According to r²SCAN, trigonal PtSe2 (platinum(IV) selenide) [No. 164] has a density ρ of 8.40 g/cc, a signed distance to the hull of all other phases (positive above) of -114 meV atom⁻¹ and an atomization energy per atom of 4.04 eV/atom. Measurements on it find a density of 9.53 g/cm³. According to r²SCAN, YThH4 [P4/mmm] has a density ρ of 7.07 g/cc, a signed distance to the hull of all other phases (positive above) of -2 meV atom⁻¹, an atomization energy per atom of 3.93 eV/atom and a N(EF) of 0.22 per eV per atom. According to GGA-PBEsol, tetragonal Li7Na2As3 [No. 139] has a density ρ of 2.85 g/cc. According to r2SCAN+rVV10, hexagonal ZnYSi [No. 194] has a density ρ of 5.21 g/cc, a signed distance to the hull of all other phases (positive above) of 8 meV atom⁻¹, an atomization energy per atom of 4.35 eV/atom and a N(EF) of 0.44 per eV per atom. According to r2SCAN+rVV10, rhombohedral ordered Ba0.5Sr0.5O [No. 166] has a density ρ of 5.64 g/cc, a signed distance to the hull of all other phases (positive above) of 22 meV atom⁻¹ and an atomization energy per atom of 5.38 eV/atom. According to r²SCAN, orthorhombic ordered Cs0.2Li0.8Cl [No. 38] has a density ρ of 2.40 g/cc, a signed distance to the hull of all other phases (positive above) of 11 meV atom⁻¹ and an atomization energy per atom of 3.45 eV/atom. At the r²SCAN level, monoclinic Na3Br3Cl2O4 [No. 12] shows a density ρ of 2.93 g/cc, a signed distance to the hull of all other phases (positive above) of 280 meV atom⁻¹ and an atomization energy per atom of 2.50 eV/atom. According to r²SCAN, monoclinic Sr3WO6 (tristrontium tungstate) [No. 14] has a density ρ of 6.11 g/cc, a signed distance to the hull of all other phases (positive above) of 6 meV atom⁻¹ and an atomization energy per atom of 6.03 eV/atom. At the r²SCAN level, hexagonal ZrAs (zirconium monoarsenide) [No. 194] shows a density ρ of 6.74 g/cc, a signed distance to the hull of all other phases (positive above) of 34 meV atom⁻¹, an atomization energy per atom of 5.58 eV/atom and a N(EF) of 0.46 per eV per atom. According to r²SCAN, tetragonal Zr2LuC2N [No. 139] has a density ρ of 8.34 g/cc, a signed distance to the hull of all other phases (positive above) of 38 meV atom⁻¹, an atomization energy per atom of 7.27 eV/atom and a N(EF) of 0.09 per eV per atom. At the r2SCAN+rVV10 level, monoclinic KAsS2 [No. 9] shows a density ρ of 2.68 g/cc and an atomization energy per atom of 3.28 eV/atom. According to vdW-DF3-opt2, NbMoB4 [P6/mmm] has a density ρ of 7.16 g/cc, a signed distance to the hull of all other phases (positive above) of 81 meV atom⁻¹ and a N(EF) of 0.41 per eV per atom. According to r²SCAN, cubic AuLi2 [No. 225] has a density ρ of 6.15 g/cc, an atomization energy per atom of 2.50 eV/atom and a N(EF) of 0.53 per eV per atom. According to r²SCAN, trigonal La3As2Te [No. 164] has a density ρ of 6.16 g/cc, a signed distance to the hull of all other phases (positive above) of -7 meV atom⁻¹, an atomization energy per atom of 5.20 eV/atom and a N(EF) of 0.29 per eV per atom. According to GGA-PBEsol, trigonal YSr2N2 [No. 164] has a density ρ of 4.46 g/cc and a N(EF) of 0.17 per eV per atom. According to r²SCAN, NaHg [I4/mmm] has a density ρ of 7.36 g/cc, a signed distance to the hull of all other phases (positive above) of -16 meV atom⁻¹, an atomization energy per atom of 1.03 eV/atom and a N(EF) of 0.42 per eV per atom.